Computed values

Al15PdCu8O32 (#12) by r2SCAN+U (remark: the magnetic order is undecided) => maximum local magnetic moment 0.70 Bohr magnetons, saturation magnetization 0.15 T, abs(P(EF)) 100 %, E(lowest non-FM order) − E(FM) 3 meV per magnetic atom